Computed values

crystal  system  functional  remark  work function Φ [eV]
iron(II) bromide  sheet, 2L, θ = 0°, Br aligned over a deeper Br atom  rev-vdW-DF2  -  5.42
Pt2SeTe  sheet, two layers, parallel, Se over Pt  PBE+D3(BJ)  doubtful  4.54
CrPI  sheet, two layers, turned 180°, P over Cr  DFT (LDA)  doubtful  4.35
HfSTe  sheet, 2L, parallel, top-layer S over bottom-layer Te  DFT-PBE  doubtful  4.71
carbon  sheet, bilayer, 0° twist, C at the hollow site  DFT-r2SCAN  doubtful  4.34
indium(III) telluride  sheet, bilayer, 0° twist, Te atop Te  PBE+D3(BJ)  -  5.30
TaS2  sheet, two layers, parallel, S over S  rev-vdW-DF2  -  5.30
vanadium disulfide  sheet, two monolayers stacked with a 180° twist, sulfur above sulfur  PBE+D3(BJ)  -  5.94
cobalt ditelluride  sheet, bilayer, one layer rotated by 180°, Te directly above Co  DFT-r2SCAN  -  5.10
Pt3Se4Te2  sheet, bilayer, one layer rotated by 180°, Se directly above Te  DFT-r2SCAN  doubtful  5.40
niobium disulfide  sheet, bilayer, 180° twist, S above a hollow site  DFT-PBE  -  6.23
SbGaSe2Te  sheet, bilayer, 0° twist, Se atop Se  PBEsol+D3  doubtful  4.08
VAsBr  sheet, bilayer, one layer rotated by 180°, As directly above V  DFT (LDA)  doubtful  4.42
niobium diselenide  sheet, bilayer, 180° twist, Se above a hollow site  PBE+D3(BJ)  -  5.56
Ce2TeI2  sheet, bilayer, 0° twist, I atop I  PBE+D3(BJ)  -  3.79
NbSeTe  sheet, bilayer, 180° twist, Se above a hollow site  PBE+D3(BJ)  doubtful  5.00
WSTe  sheet, bilayer, one layer rotated by 180°, S directly above Te  DFT (LDA)  doubtful  3.31
GaIn2Se4  sheet, two monolayers stacked with a 180° twist, selenium above selenium  r2SCAN+D3(BJ)  doubtful  4.12
TiSe2  sheet  rev-vdW-DF2  doubtful  5.48
HgGeSe2  sheet, two layers, turned 180°, Se over Hg  rev-vdW-DF2  doubtful  5.67
GST124  sheet, 2L, parallel, top-layer Te over bottom-layer Sb  DFT (LDA)  doubtful  4.40
cobalt iodide  sheet  rev-vdW-DF2  -  4.79
silicon ditelluride  sheet, two monolayers stacked with a 180° twist, tellurium above tellurium  PBE+D3(BJ)  -  4.74
MnS2  sheet, two layers, turned 180°, S over Mn  DFT (LDA)  -  6.01